Computed values

PBEsol on HSE06 geometries run on beta-Si3N4 (P63/m), Si on N's site next to interstitial H, charge +1, spin 1/2, on the N site with 3 Si at a mean 1.74 Å, about Cs symmetry, nucleus: Si with 1 H at 1.47 Å and 3 Si at 2.19 to 2.36 Å, part of the defect and with the most spin (remark: this charge is never the stable one) finished: integrated spin magnetization in the atom's Voronoi volume = 0.347 electrons
r2SCAN on HSE06 geometries run on beta-SiC, vacancy on the silicon sublattice, 3C polytype, charge -1, spin 3/2, about Td symmetry, nucleus: Si with 4 C at 1.88 to 1.89 Å, 4.73 Å from the atom with the most spin, mean of 12 alike finished: integrated spin magnetization in the atom's Voronoi volume = -0.001 electrons
PBEsol on HSE06 geometries run on diamond cubic Si, defect pair of a substitutional tin impurity and a substitutional gallium impurity, charge 0, spin 1/2, about C3v symmetry, nucleus: Si with 4 Si at 2.35 to 2.36 Å, 5.97 Å from the atom with the most spin, mean of 3 alike (remark: probably depends on the cell's size) finished: integrated spin magnetization in the atom's Voronoi volume = 0.023 electrons
DFT-HSE06 run on α-quartz SiO2, defect pair of a nitrogen dopant on an oxygen site and an aluminum dopant on a silicon site, charge +1, spin 1/2, about C1 symmetry, nucleus: Si with 4 O at 1.59 to 1.65 Å, 4.19 Å from the atom with the most spin finished: integrated spin magnetization in the atom's Voronoi volume = 0.001 electrons, spin-up minus spin-down s occupation in the atom's PAW sphere = 0.001 electrons, atomic p spin population ρ_p (PAW sphere) = 0.001 electrons
DFT-HSE06 run on zinc-blende SiGe (#216), interstitial carbon atom, an ordered alloy, charge -1, spin 1/2, about Cs symmetry, nucleus: Si with 1 C at 1.78 Å and 3 Ge at 2.37 to 2.51 Å, 2.79 Å from the atom with the most spin finished: integrated spin magnetization in the atom's Voronoi volume = 0.016 electrons, spin-up minus spin-down s occupation in the atom's PAW sphere = 0.005 electrons, atomic p spin population ρ_p (PAW sphere) = -0.003 electrons, d contribution to the site's PAW-sphere spin magnetisation = 0.004 electrons
DFT-HSE06 run on baddeleyite-type HfO2, defect pair of an interstitial fluorine atom and a nitrogen dopant on an oxygen site, charge -1, spin 1/2, on the O site with 3 Hf at a mean 2.08 Å, about C1 symmetry, nucleus: Hf with 7 O at 2.05 to 2.31 Å and 1 F at 2.20 Å, 4.19 Å from the atom with the most spin (remark: this charge is never the stable one) finished: integrated spin magnetization in the atom's Voronoi volume = 0.004 electrons, d contribution to the site's PAW-sphere spin magnetisation = 0.004 electrons
r2SCAN on HSE06 geometries run on α-Al2O3, arsenic dopant on an aluminum site, charge -3, spin 1/2, about C1 symmetry, nucleus: As with 2 O at 1.99 to 2.01 Å, part of the defect and with the most spin (remark: this charge is never the stable one) finished: integrated spin magnetization in the atom's Voronoi volume = 0.523 electrons
r2SCAN on HSE06 geometries run on zircon-type HfSiO4, interstitial hydrogen atom, charge 0, spin 1/2, about C2 symmetry, nucleus: Hf with 8 O at 2.11 to 2.26 Å, 3.23 Å from the atom with the most spin, mean of 2 alike (remark: this charge is never the stable one) finished: integrated spin magnetization in the atom's Voronoi volume = 0.003 electrons
r2SCAN on HSE06 geometries run on sinoite (Si2N2O), silicon–oxygen divacancy, charge -1, spin 1/2, about C1 symmetry, nucleus: Si with 1 O at 1.64 Å and 3 N at 1.69 to 1.76 Å, 1.69 Å from the atom with the most spin finished: integrated spin magnetization in the atom's Voronoi volume = 0.003 electrons
DD-PBE0 on HSE06 geometries run on rutile TiO2 (#136), copper dopant on a titanium site, charge -1, spin 1, about D2h symmetry, nucleus: Ti with 6 O at 1.92 to 2.00 Å, 3.54 Å from the atom with the most spin, mean of 4 alike finished: integrated spin magnetization in the atom's Voronoi volume = 0.008 electrons
PBEsol on HSE06 geometries run on zinc-blende GaAs, gallium–arsenic divacancy, charge +1, spin 1/2, about Cs symmetry, nucleus: Ga with 4 As at 2.41 to 2.51 Å, 4.6 Å from the atom with the most spin, mean of 2 alike (remark: sensitive to the k-mesh) finished: integrated spin magnetization in the atom's Voronoi volume = 0.001 electrons
r2SCAN on HSE06 geometries run on A-type La2O3, oxygen–lanthanum divacancy, charge -2, spin 1/2, on the O site with 4 La at a mean 2.39 Å, about Cs symmetry, nucleus: La with 6 O at 2.35 to 2.66 Å, 4.02 Å from the atom with the most spin, mean of 2 alike finished: integrated spin magnetization in the atom's Voronoi volume = 0.215 electrons